DFT results

RPBE on r²SCAN geometries gives Ti-site Be in amorphous Ti47N33O20 (mean over sites) (remark: not checked against measurements; a learned potential made the glass; some hops differ from the host atom's; only 2 sites gave a value; sites were chosen for an easy hop of the host's atom) a binding energy to a neighbouring Ti vacancy (positive if they attract) of 0.13 eV and an activation energy of the vacancy hop relative to Ti's own (barrier difference less binding) of -0.65 eV.
PBEsol on r²SCAN geometries predicts that Na on Ti's site in amorphous Ti47N33O20 (mean over sites) (remark: not checked against measurements; a learned potential made the glass; sites were chosen for an easy hop of the host's atom) has a binding energy to a neighbouring Ti vacancy (positive if they attract) of -0.22 eV, a barrier to hop into a neighbouring Ti vacancy of 0.30 eV and an activation energy of the vacancy hop relative to Ti's own (barrier difference less binding) of -0.51 eV.